{"compound": "an isolated pair of neutral Ga and Pb atoms", "system": "lowest electronic state found, classical scattering by the repulsive part of the potential, by centre-of-mass energy", "method": "scalar-relativistic r²SCAN", "remark": "not checked against measurements", "momentum-transfer cross section (at 100 eV) [Å²]": 4.84, "momentum-transfer cross section (at 300 eV) [Å²]": 3.17, "momentum-transfer cross section (at 1000 eV) [Å²]": 1.80, "momentum-transfer cross section (at 3000 eV) [Å²]": 0.991}
{"compound": "amorphous In-Zn oxide (In:Zn = 1:2)", "system": "O atom (bonded to 2 In and 2 Zn at 1.95 to 2.31 Å), defect-free, quenched sample 1", "method": "r²SCAN", "remark": "such values missed their lab check; a learned potential made the glass; the sign means little, as η is near 1", "quadrupole coupling C_Q of ¹⁷O [MHz]": 2.37, "field-gradient asymmetry η": 0.96}
{"compound": "bare Ru(0001) versus amorphous SiO2 with 4.1 OH per nm²", "system": "initial uptake of (1,3-cyclohexadiene)(p-cymene)ruthenium after the inhibitor bis(dimethylamino)dimethylsilane (100 Pa; a full layer wherever it stays), precursor at 10 Pa", "method": "transition-state theory on rev-vdW-DF2//r²SCAN+rVV10 (no better than guessing on published processes)", "remark": "this method missed its lab check on sticking probabilities; first steps on ideal surfaces, not a film's selectivity; one patch of a glass that a learned potential made; the limits are for a further step that takes 1 s or no time; the slab has a lower form; this approach missed its lab check on selectivity; uptake on Ru(0001) may be too high; uptake on SiO2 is rough", "lower limit of log10 of the uptake rate on Ru(0001) over that on SiO2 (150 °C)": -1.3, "lower limit of log10 of the uptake rate on Ru(0001) over that on SiO2 (250 °C)": -1.0, "upper limit of log10 of the uptake rate on Ru(0001) over that on SiO2 (150 °C)": 9.9, "upper limit of log10 of the uptake rate on Ru(0001) over that on SiO2 (250 °C)": 8.3}
{"compound": "amorphous Al2SiO5", "system": "one N2 molecule, at one cell's bottleneck, in a ring of 2 Al, 3 Si and 5 O atoms, centred 1.59 Å from the nearest atom of the undisturbed glass, closest contact N to Al 2.05 Å, at the transition state", "method": "r²SCAN+rVV10", "remark": "a learned potential made the glass", "Bader charge of the molecule [e]": -0.19, "bond length in the molecule [Å]": 1.123, "largest displacement of an atom of the glass [Å]": 0.73, "strain energy of the glass [eV]": 1.22}
{"compound": "Ru(EtCp)(dmpd) adsorbed on Ru(0001) precovered with 3.8 NH per nm²", "system": "1.59 nm² cell, dmpd: 2,4-dimethylpentadienyl", "method": "rev-vdW-DF2", "shortest bond from adsorbate C to surface Ru [Å]": 2.36, "shortest bond from adsorbate H to surface Ru [Å]": 1.94, "longest Ru-C bond length within the adsorbate [Å]": 2.28, "longest C-C bond length within the adsorbate [Å]": 1.53, "C-H bond length within the adsorbate [Å]": 1.15}
{"compound": "β-Si3N4(0001) with 6.0 NH2/nm² and 6.0 NH/nm²", "system": "band of the Si-I stretch of I bonded to Si (mixed with the skeletal bend at SiH2 bonded to I and N; one mode per cell) at the reacting site after the step N-H* + SiH2I2 → N-SiH2I* + HI, cell area 1.5 nm²", "method": "r²SCAN+rVV10", "remark": "not checked against measurements; the product may have lower forms; less sure, as it couples to atoms that were held", "infrared intensity (per cell, field normal to the surface) [km/mol]": 8.7}
{"compound": "SiHCl2 adsorbed on the Si/Ti-terminated Ti5Si3(0001) surface", "method": "optB88-vdW//rev-vdW-DF2", "remark": "the same calculation in rev-vdW-DF2 missed its lab check; the program warned about an electronic state; some starts fell apart, so it may be short-lived", "formation energy (against HCl(g), SiH4(g) and H2(g)) [eV]": -4.12}
{"compound": "low-density amorphous structure of InGaZnO4 at 5.24 grams per cubic centimetre", "system": "In atom (bonded to 6 O; to 5 O without the defect; 2.65 Å from the defect) at interstitial H (charge -1; as a hydroxyl; nearest metals Zn at 2.5 Å, In at 2.7 Å, In at 2.9 Å, Zn at 3.0 Å and In at 3.4 Å)", "method": "LAK on r²SCAN geometries", "remark": "such values missed their lab check, which had only other elements; a learned potential made the glass; the structure isn't a minimum in HSE06; it may ionize in a larger cell; metals trap two of the electrons, and in HSE06 such forms are almost never as stable as charge +1", "quadrupole coupling C_Q of ¹¹⁵In [MHz]": 332}
{"compound": "a Si dangling bond (backed by three Si) near the interface of Si2N2O on Si(001)", "system": "1.0 Å into the Si from interface 2, total charge 0, reaction: Si• + H2 → Si-H + H", "method": "r²SCAN+rVV10", "remark": "one path at one site in one model; the released atom ends up bonded, not free; an end point may not be fully relaxed; the path dips below its end; the same calculation in HSE06 missed its lab check", "reverse barrier [eV]": 0.85, "reaction energy (final less initial state) [eV]": -0.06}
{"compound": "TS of the protolysis MoCl4(g) + (CH3)2NNH2(g) → Mo(CH3N(CH3)NH)Cl3(g) + HCl(g)", "system": "on the triplet surface", "method": "ωB97X-D3(BJ)", "Mo-Cl distance (breaking bond) [Å]": 2.72, "Mo-Cl Mayer bond order (breaking bond)": 0.41, "H-N distance (breaking bond) [Å]": 1.63, "H-N Mayer bond order (breaking bond)": 0.11, "Mo-N distance (forming bond) [Å]": 2.04, "Mo-N Mayer bond order (forming bond)": 1.24}
{"compound": "CSL Σ=3 asymmetric tilt boundary in fcc Ir, with (55-7) of one grain facing (-1-13) of the other and a common [1-10] tilt axis", "method": "r²SCAN", "remark": "this method missed its lab check", "grain boundary energy [J/m²]": 1.4, "excess volume per area [Å]": 0.23}
{"compound": "reaction Ta(CH3)3Cl2(g) + 25/2 SiH2Cl2(g) → TaSi2(s) + 15/2 SiHCl3(g) + 3 SiH3CH3(g) + 2 H2(g) + 9/2 HCl(g)", "method": "RPBE//rev-vdW-DF2", "remark": "this method missed its lab check, putting depositions too far uphill", "electronic reaction energy [eV]": 0.30, "reaction free energy with each gas at 1 bar (200 °C) [eV]": -1.20, "reaction free energy with each gas at 1 bar (300 °C) [eV]": -1.48, "reaction free energy with each gas at 1 bar (400 °C) [eV]": -1.77}